Task: estimate the r2SCAN, from the optical spectrum result for monoclinic K7AuC58 (potassium gold carbide) (space group P2/m) (wavelength: 633, thickness: 10).
Answer: free-carrier plasma energy 2.82 eV

Q: What does r2SCAN, from the optical spectrum give for monoclinic Ba3N4 (barium nitride) (space group C2) (wavelength: 633, thickness: 10)?
A: The free-carrier plasma energy is 3.54 eV.